Simulation summary

CdPb5Se6 in C2/m | DFT-PBEsol | mean interatomic distance between lead and its 6 nearest neighbouring atoms 3.046 angstrom | mean interatomic distance between cadmium and its 6 nearest neighbouring atoms 2.874 angstrom
MgPbSSe in C2/m | DFT-HSE06 | mean interatomic distance between lead and its 6 nearest neighbouring atoms 3.014 angstrom
Ba$_{2}$SnPbO$_{6}$ in C2/m | DFT-PBEsol | mean interatomic distance between lead and its 6 nearest neighbouring atoms 2.172 angstrom | mean interatomic distance between tin and its 6 nearest neighbouring atoms 2.071 angstrom
Pb$_{2}$TeSe$_{6}$ in C2/m | DFT-PBEsol | mean interatomic distance between lead and its 6 nearest neighbouring atoms 3.043 angstrom